diamond cubic Si in Fd-3m, Al on Si's site next to Al on Si's site, charge -1, spin 1/2, about D3d symmetry by r2SCAN on HSE06 geometries -> net spin magnetization summed over all Al sites 0.54 electrons, net spin magnetization summed over all Si sites 0.46 electrons
wurtzite aluminium nitride, missing N atom (VN), Q = -2, S = 1/2, point group ~Cs by HSE06 -> net spin magnetization summed over all Al sites 0.72 electrons, net spin magnetization summed over all N sites 0.28 electrons